First-principles data

EAM (force field) predicts that TiTaW2 in F-43m has a GH of 93.62 GPa, an E_VRH of 243.7 GPa, an elastic stiffness coefficient c11 of 294.0 GPa, an elastic stiffness coefficient c12 of 159.7 GPa, an elastic stiffness coefficient c44 of 117.0 GPa and a VRH Poisson's ratio of 0.301.
GGA-PBEsol predicts that GaAl3As3Sb in P3m1 has a GH of 35.24 GPa, an E_VRH of 89.55 GPa, an elastic stiffness coefficient c11 of 116.5 GPa, an elastic stiffness coefficient c12 of 43.30 GPa, an elastic stiffness coefficient c13 of 31.92 GPa and an elastic stiffness coefficient c33 of 138.6 GPa.
PET-OMat-S+D3(BJ) (machine-learned potential) gives ordered Cs0.5Rb0.5AgS3 in C2 a GH of 6.80 GPa, an E_VRH of 18.20 GPa, a maximum zone-centre phonon frequency ω_max of the modelled cell of 416.4 1/cm, a CsAgS3–RbAgS3 mixing energy (C2/c endmembers as reference) of 2.883 meV per atom, a VRH Poisson's ratio of 0.339 and a speed of sound (longitudinal, polycrystalline) of 2.665 km s⁻¹.
PET-OMat-S (machine-learned potential) gives Ti4Co16Cu3Ni in P-43m a GH of 72.37 GPa, an E_VRH of 189.1 GPa, a maximum zone-centre phonon frequency ω_max of the modelled cell of 394.9 1/cm, a TiCo4Cu–TiCo4Ni mixing energy (F-43m endmembers as reference) of -0.299 meV per atom, a VRH Poisson's ratio of 0.306 and a speed of sound (longitudinal, polycrystalline) of 5.703 km s⁻¹.